First-principles data

Q: What does r²SCAN+SOC give for TaNbMo2P4 (Pmm2)?
A: The heat of formation is -0.9 eV atom⁻¹.

Task: estimate the PBEsol result for Sn4Si3C (P3m1).
Answer: frequency of the lowest Γ-point optical mode (negative values denote imaginary frequencies) 41.85 cm⁻¹